DFT results

HSE06 gives interstitial H in TlBiS2 in R-3m an ε(+1/0) − E$_{v}$ of 0.83 eV and a donor ionization energy (+1/0) of 0.00 eV.
r2SCAN predicts that the (101) surface of Rh2FeSb in I4/mmm (ending in half a plane of Fe over Rh) has a mean tensile surface stress (τ$_{11}$ + τ$_{22}$)/2 of 0.1 N/m.
r2SCAN predicts that the (0001) facet of hexagonal nickel selenide (a half-occupied layer of Se termination above Ni) has a local moment on the nickel atoms nearest the surface of 0.92 Bohr magnetons.
HSE06 gives a H$_\text{i}$ center in Be$_{2}$Ge$_{2}$AsP$_{3}$ in C2, no. 5 an ε(+1/-1) − E$_{v}$ of 1.14 eV and an E$_{c}$ − ε(+1/-1) of 0.34 eV.
r2SCAN predicts that the (10$\bar{1}$0) facet of ScAuGe in P6$_{3}$mc, no. 186 (a half-occupied layer of Sc termination above AuGe) has a work function Φ of 2.89 eV.
r²SCAN+rVV10 predicts that the (110) facet of Sr$_{4}$SnSe$_{5}$ in I4, no. 79 (SnSe termination above SrSe and, on the other side, SrSe termination above SrSe, SrSe and SrSe) has an average surface energy of 0.61 J m-2, an E$_{SS}$ − E$_{V}$ (filled surface states) of 0.21 eV and an average of the principal surface stresses (mean of both faces, tension positive) of 0.3 N/m.
PBE0 predicts that the Al$_\text{Zn}$–Li$_\text{Zn}$ complex in wurtzite zinc oxide in P6$_{3}$mc, no. 186 (remark: Li_Zn probably holds its hole too weakly here) has a binding energy E$_{b}$ for (Al$_\text{Zn}$-Li$_\text{Zn}$)$^{0}$ from Al$_\text{Zn}^{+1}$ + Li$_\text{Zn}^{-1}$ (energy cost of separating the pair) of 0.55 eV.
r²SCAN+rVV10 gives the (10$\bar{2}$) facet of C$_{6}$H$_{6}$CuN$_{8}$O$_{4}$ in P2$_{1}$/c, no. 14 (a half-occupied layer of H termination above a half-occupied layer of H and CH) an energy per unit area to cleave the crystal of 24.3 meV/Å² and a mean tensile surface stress (τ$_{11}$ + τ$_{22}$)/2 of 0.1 N/m.
r²SCAN with HSE06 band edges gives a Va$_\text{Mg}$ center in Mg$_{6}$GeO$_{8}$ in Fm$\bar{3}$m, no. 225 a full width at half maximum of the emission band at 300 K for electron capture at charge -1 of 0.76 eV.
PBE0 gives the N$_\text{O}$–Si$_\text{Al}$ complex in sapphire (alumina) a binding energy E$_{b}$ for (N$_\text{O}$-Si$_\text{Al}$)$^{+3}$ from N$_\text{O}^{+2}$ + Si$_\text{Al}^{+1}$ (energy cost of separating the pair) of -0.56 eV, a binding energy E$_{b}$ for (N$_\text{O}$-Si$_\text{Al}$)$^{+2}$ from N$_\text{O}^{+1}$ + Si$_\text{Al}^{+1}$ (energy cost of separating the pair) of -0.07 eV, a binding energy E$_{b}$ for (N$_\text{O}$-Si$_\text{Al}$)$^{+1}$ from N$_\text{O}^{0}$ + Si$_\text{Al}^{+1}$ (energy cost of separating the pair) of 0.39 eV, a binding energy E$_{b}$ for (N$_\text{O}$-Si$_\text{Al}$)$^{0}$ from N$_\text{O}^{-1}$ + Si$_\text{Al}^{+1}$ (energy cost of separating the pair) of 1.08 eV and a binding energy E$_{b}$ for (N$_\text{O}$-Si$_\text{Al}$)$^{-2}$ from N$_\text{O}^{-1}$ + Si$_\text{Al}^{-1}$ (energy cost of separating the pair) of 0.60 eV.
r2SCAN predicts that the (110) facet of SmBS$_{3}$ in Pna2$_{1}$, no. 33 (B termination above 2 S) has a surface energy per unit area of 0.55 J m-2.
r²SCAN+U predicts that the (01$\bar{1}$1) facet of BaCoO$_{2}$ in P3$_{1}$21, no. 152 (a half-occupied layer of O termination above a half-occupied layer of Ba, a half-occupied layer of O and Co) has a local moment on the cobalt atoms nearest the surface of 2.31 Bohr magnetons.
r2SCAN predicts that the Cl$_\text{O}$–Mg$_\text{Zr}$ complex in monoclinic zirconia in P2$_{1}$/c, no. 14 (remark: the host may rearrange around Cl_O(+3)) has a binding energy E$_{b}$ for (Cl$_\text{O}$-Mg$_\text{Zr}$)$^{+3}$ from Cl$_\text{O}^{+3}$ + Mg$_\text{Zr}^{0}$ (energy cost of separating the pair) of 1.53 eV.
r²SCAN with HSE06 band edges gives a Ti$_\text{Nb}$ center in stibiocolumbite (NbSbO$_{4}$) an unpaired electron number in the q = +1 state of 0.00, an unpaired electron number in the q = 0 state of 1 and an unpaired electron number in the q = -1 state of 0.00.
r2SCAN gives the (10-10) surface of CaCO3 in P321 (ending in O over CaCO, from the bulk band edges) an ionisation energy of 7.33 eV.
r²SCAN+rVV10 with HSE06 band edges gives a Va$_\text{S}$ center in Rb$_{2}$Pt$_{3}$S$_{4}$ in Fmmm, no. 69 (in the growth that favours it most) a formation energy for E$_{F}$ in the middle of the band gap of 1.32 eV.